Computed values

Formula & Symmetry & System & experimental value & Functional & Result \\
\hline
monoclinic Ga$_3$InP$_3$Sb & Pm, #6 & +2.25% [010]/[100] shear strain & - & hybrid DFT (HSE06) & mean distance to the nearest neighbour 2.427 Å; shortest distance from Ga to its first shell of neighbours 2.355 Å; longest distance from Ga to its first shell of neighbours 2.590 Å \\
rhombohedral tantalum molybdenum antimonide (Ta$_3$Mo$_3$Sb$_2$) & R32, #155 & - & - & hybrid DFT (HSE06) & density of states within about 0.2 eV of the Fermi level 0.383 states/eV per atom \\
CuPt-ordered Ga$_{0.5}$Al$_{0.5}$As & R3m, #160 & at 1 GPa & - & GFN1-xTB (tight binding) & volume 22 Å³ per atom \\
YVO4 & I41/amd & +1% uniaxial strain along [001] & unstrained YVO4 (I41/amd): optical gap = 4.0 eV (approximate absorption edge) & DFT (PBEsol) & calculated band gap 2.9 eV \\